r2SCAN run on BeO [#136], ε_[110] = +2%, uniaxial finished: energy relative to the unstrained cell = 3.153 meV/atom, uniaxial stress, positive in tension = 7.107 GPa
SevenNet-l3i5 (machine-learned potential) run on BeZn₃Se₄ [#6], +0.8% isotropic strain within the (010) plane finished: energy relative to the unstrained cell = 0.956 meV/atom, mean in-plane stress, positive in tension = 0.863 GPa
SevenNet-0 (machine-learned potential) run on Li₇TaO₆ [#146], -1.5% isotropic strain within the (112̄0) plane finished: energy relative to the unstrained cell = 2.149 meV/atom, mean in-plane stress, positive in tension = -2.413 GPa
PET-OMAD-S (machine-learned potential) run on W2Nb [Cmcm], -2.4% biaxial strain in the (100) plane finished: energy relative to the unstrained cell = 22.85 meV/atom, mean in-plane stress, positive in tension = -9.789 GPa
PBEsol run on Sr4HfPbO8 [P2/m], +2.25% shear strain between [001] and [010] finished: energy relative to the unstrained cell = 1.460 meV/atom, shear stress = 1.386 GPa
PBEsol run on ordered Cu₂HgSi₀.₅Ge₀.₅S₄ [#6], ε_[100] = +1%, uniaxial finished: energy relative to the unstrained cell = 0.729 meV/atom, uniaxial stress, positive in tension = 1.224 GPa
r²SCAN-L run on Sr₄NiPtCu₂P₄ [#44], +2% isotropic strain within the (001) plane finished: energy relative to the unstrained cell = 6.607 meV/atom, mean in-plane stress, positive in tension = 2.814 GPa
PET-OMAD-S (machine-learned potential) run on β-Ga₂O₃, +3% isotropic strain within the (010) plane finished: energy relative to the unstrained cell = 19.59 meV/atom, mean in-plane stress, positive in tension = 9.432 GPa
PET-MAD-S 1.6 (machine-learned potential) run on B8 MgTe, +0.5% isotropic strain within the (0001) plane finished: energy relative to the unstrained cell = 0.457 meV/atom, mean in-plane stress, positive in tension = 0.554 GPa
r²SCAN+rVV10 run on Hg2STe [P-4m2], +3% biaxial strain in the (001) plane finished: energy relative to the unstrained cell = 5.775 meV/atom, mean in-plane stress, positive in tension = 0.995 GPa
BEEF-vdW run on Al2B2P3As [P3m1], +1.5% shear strain between [0001] and [11-20] finished: energy relative to the unstrained cell = 0.530 meV/atom, shear stress = 0.684 GPa
r2SCAN run on LiCd2GaS4 [I-42m], -1.5% biaxial strain in the (001) plane finished: energy relative to the unstrained cell = 1.497 meV/atom, mean in-plane stress, positive in tension = -0.718 GPa
r2SCAN run on Sr2CaSnTe2Se2 [P2/m], +2.4% shear strain between [001] and [010] finished: energy relative to the unstrained cell = 1.502 meV/atom, shear stress = 0.620 GPa
PET-OMAD-S (machine-learned potential) run on Ba₂OTe [#129], sheared by +4.5% between the [001] and [100] axes finished: energy relative to the unstrained cell = 2.156 meV/atom, shear stress = 0.477 GPa
r2SCAN run on CsNa₂BiBr₆ [#146], +2.4% isotropic strain within the (0001) plane finished: energy relative to the unstrained cell = 2.973 meV/atom, mean in-plane stress, positive in tension = 0.539 GPa
r2SCAN run on CaHgCl2 [R-3m], +3.38% shear strain between [0001] and [11-20] finished: energy relative to the unstrained cell = 0.241 meV/atom, shear stress = 0.068 GPa
r2SCAN run on ordered Cd₀.₄Zn₀.₆S₀.₄Se₀.₆ [#160], -2% isotropic strain within the (112̄0) plane finished: energy relative to the unstrained cell = 6.443 meV/atom, mean in-plane stress, positive in tension = -2.171 GPa
PET-OMat-S (machine-learned potential) run on GaBNP [#156], under biaxial strain of -4.5% in the (101̄0) plane, other dimensions fixed finished: energy relative to the unstrained cell = 69.14 meV/atom, mean in-plane stress, positive in tension = -22.34 GPa
PET-OMAD-S (machine-learned potential) run on gamma-Si₃N₄, ε_[001] = +0.8%, uniaxial finished: energy relative to the unstrained cell = 0.708 meV/atom, uniaxial stress, positive in tension = 3.381 GPa
LDA run on PtS [#131], ε_[100] = -1%, uniaxial finished: energy relative to the unstrained cell = 0.833 meV/atom, uniaxial stress, positive in tension = -1.525 GPa
LDA run on Mg2Zn3S4Te [R3m], +0.75% biaxial strain in the (0001) plane finished: energy relative to the unstrained cell = 0.926 meV/atom, mean in-plane stress, positive in tension = 0.887 GPa
r2SCAN run on Cd3HgTl4Cl4 [I-42m], +2.4% biaxial strain in the (001) plane, other dimensions held finished: energy relative to the unstrained cell = 5.535 meV/atom, mean in-plane stress, positive in tension = 1.177 GPa
r2SCAN run on ceria (CeO2) [Fm-3m], +1.5% uniaxial strain along [001] finished: energy relative to the unstrained cell = 2.641 meV/atom, uniaxial stress, positive in tension = 4.663 GPa
PBEsol run on K₂Ag₂ThS₄ [#12], ε_[100] = -0.8%, uniaxial finished: energy relative to the unstrained cell = 0.366 meV/atom, uniaxial stress, positive in tension = -0.600 GPa
PET-MAD-S 1.6 (machine-learned potential) run on Fr₂RbH₃ [#139], -3% isotropic strain within the (100) plane finished: energy relative to the unstrained cell = 4.862 meV/atom, mean in-plane stress, positive in tension = -0.849 GPa
r2SCAN run on ordered Mg₀.₅Zn₀.₅O [#160], -0.5% isotropic strain within the (0001) plane finished: energy relative to the unstrained cell = 0.553 meV/atom, mean in-plane stress, positive in tension = -1.375 GPa
PET-OMAD-S (machine-learned potential) run on PbB₂SnO₆ [#148], uniaxial ε_[0001] = +3%, ε_⊥ = 0 finished: energy relative to the unstrained cell = 3.732 meV/atom, uniaxial stress, positive in tension = 3.052 GPa
PET-OMat-S+D3(BJ) (machine-learned potential) run on Bi₃SbSe₂Te₄ [#160], ε_[11̄00] = -0.75%, uniaxial finished: energy relative to the unstrained cell = 0.214 meV/atom, uniaxial stress, positive in tension = -0.284 GPa
PBEsol run on Na₂TaBiO₆ [#146], under biaxial strain of +1.6% in the (101̄0) plane, other dimensions fixed finished: energy relative to the unstrained cell = 5.807 meV/atom, mean in-plane stress, positive in tension = 4.492 GPa
HSE06 run on In₄BSb₅ [#44], -0.5% isotropic strain within the (001) plane finished: energy relative to the unstrained cell = 0.379 meV/atom, mean in-plane stress, positive in tension = -0.395 GPa
GFN1-xTB (tight binding) run on PbSe₂ [#140], ε_[100] = +0.75%, uniaxial finished: energy relative to the unstrained cell = 0.354 meV/atom, uniaxial stress, positive in tension = 0.683 GPa
PET-OMat-S+D3(BJ) (machine-learned potential) run on ordered AlP₀.₅As₀.₅ [#160], under biaxial strain of +2.25% in the (0001) plane, other dimensions fixed finished: energy relative to the unstrained cell = 12.89 meV/atom, mean in-plane stress, positive in tension = 4.053 GPa